First-principles data

Task: estimate the r2SCAN on r2SCAN+rVV10 geometries result for a C atom (bonded to 3 H and Ga) of intact adsorbed GaMe on adsorbate-free Cu(111) (surface coverage 1.14 nm⁻²).
Answer: Bader charge of C (ground state) -0.40 e